{"formula": "orthorhombic Mo2OsB2", "sg": "Pnnm", "xc": "r²SCAN", "rms group velocity of electrons at the Fermi energy [10⁵ m/s]": 3.24, "intraband plasma frequency for a-axis polarisation [eV]": 3.21, "plasma energy along the b direction [eV]": 3.70, "plasma frequency ωp along c [eV]": 4.33}
{"formula": "cubic HfTi3N4", "sg": "Pm-3m", "xc": "r²SCAN", "rms group velocity of electrons at the Fermi energy [10⁵ m/s]": 7.18, "intraband plasma frequency for a-axis polarisation [eV]": 7.35, "plasma energy along the b direction [eV]": 7.35, "plasma frequency ωp along c [eV]": 7.35}
{"formula": "rhombohedral Sb10Te3", "sg": "R-3m", "xc": "a sum over the Fermi surface (r2SCAN on r2SCAN+D4's structure, without spin-orbit coupling)", "rms group velocity of electrons at the Fermi energy [10⁵ m/s]": 5.61, "ρλ [10⁻¹⁶ Ω m²]": 190.0, "ρ0λ along the optimal transport axis [10⁻¹⁶ Ω m²]": 154.7, "highest ρλ among the transport axes [10⁻¹⁶ Ω m²]": 348.7, "majority-minus-minority spin polarisation of the current [%]": 0.00}
{"formula": "ZrGeSb", "sg": "P4/nmm", "xc": "r²SCAN", "rms group velocity of electrons at the Fermi energy [10⁵ m/s]": 7.09, "intraband plasma frequency for a-axis polarisation [eV]": 5.17, "plasma energy along the b direction [eV]": 5.17, "plasma frequency ωp along c [eV]": 2.34}
{"formula": "SrCu2Ga", "sg": "R-3m", "xc": "r²SCAN", "rms group velocity of electrons at the Fermi energy [10⁵ m/s]": 7.50, "intraband plasma frequency for a-axis polarisation [eV]": 6.87, "plasma energy along the b direction [eV]": 6.87, "plasma frequency ωp along c [eV]": 2.39}
{"formula": "cubic Ti6Al2C", "sg": "Fm-3m", "xc": "r²SCAN", "rms group velocity of electrons at the Fermi energy [10⁵ m/s]": 1.36, "intraband plasma frequency for a-axis polarisation [eV]": 1.97, "plasma energy along the b direction [eV]": 1.97, "plasma frequency ωp along c [eV]": 1.97}
{"formula": "B2 CoGa", "xc": "r²SCAN", "rms group velocity of electrons at the Fermi energy [10⁵ m/s]": 5.49, "intraband plasma frequency for a-axis polarisation [eV]": 4.61, "plasma energy along the b direction [eV]": 4.61, "plasma frequency ωp along c [eV]": 4.61}
{"formula": "tetragonal MnAu", "sg": "P4/mmm", "xc": "r²SCAN", "rms group velocity of electrons at the Fermi energy [10⁵ m/s]": 8.04, "intraband plasma frequency for a-axis polarisation [eV]": 5.75, "plasma energy along the b direction [eV]": 5.75, "plasma frequency ωp along c [eV]": 6.25}
{"formula": "tetragonal NbNi5Cu2", "sg": "I4/mmm", "xc": "r²SCAN", "rms group velocity of electrons at the Fermi energy [10⁵ m/s]": 3.30, "intraband plasma frequency for a-axis polarisation [eV]": 2.75, "plasma energy along the b direction [eV]": 2.75, "plasma frequency ωp along c [eV]": 3.60}
{"formula": "tetragonal Ti2Ag", "sg": "I4/mmm", "xc": "r²SCAN", "rms group velocity of electrons at the Fermi energy [10⁵ m/s]": 4.43, "intraband plasma frequency for a-axis polarisation [eV]": 3.69, "plasma energy along the b direction [eV]": 3.69, "plasma frequency ωp along c [eV]": 4.49}
{"formula": "rhombohedral Li2Si", "sg": "R-3m", "xc": "r²SCAN", "rms group velocity of electrons at the Fermi energy [10⁵ m/s]": 8.06, "intraband plasma frequency for a-axis polarisation [eV]": 4.78, "plasma energy along the b direction [eV]": 4.78, "plasma frequency ωp along c [eV]": 2.43}
{"formula": "tetragonal Ag2CdZn", "sg": "P4/mmm", "xc": "r²SCAN", "rms group velocity of electrons at the Fermi energy [10⁵ m/s]": 14.43, "intraband plasma frequency for a-axis polarisation [eV]": 8.81, "plasma energy along the b direction [eV]": 8.81, "plasma frequency ωp along c [eV]": 7.86}
{"formula": "orthorhombic Ti2ZnN", "sg": "Cmcm", "xc": "r²SCAN", "rms group velocity of electrons at the Fermi energy [10⁵ m/s]": 2.87, "intraband plasma frequency for a-axis polarisation [eV]": 3.71, "plasma energy along the b direction [eV]": 2.42, "plasma frequency ωp along c [eV]": 2.62}
{"formula": "tetragonal Nb5SiB2", "sg": "I4/mcm", "xc": "r²SCAN", "rms group velocity of electrons at the Fermi energy [10⁵ m/s]": 3.81, "intraband plasma frequency for a-axis polarisation [eV]": 3.20, "plasma energy along the b direction [eV]": 3.20, "plasma frequency ωp along c [eV]": 2.95}
{"formula": "tetragonal NiCu2Zn", "sg": "P4/mmm", "xc": "r²SCAN", "rms group velocity of electrons at the Fermi energy [10⁵ m/s]": 8.11, "intraband plasma frequency for a-axis polarisation [eV]": 6.61, "plasma energy along the b direction [eV]": 6.61, "plasma frequency ωp along c [eV]": 4.53}
{"formula": "orthorhombic TiNb4In", "sg": "Cmmm", "xc": "r²SCAN", "rms group velocity of electrons at the Fermi energy [10⁵ m/s]": 4.03, "intraband plasma frequency for a-axis polarisation [eV]": 3.60, "plasma energy along the b direction [eV]": 3.11, "plasma frequency ωp along c [eV]": 5.19}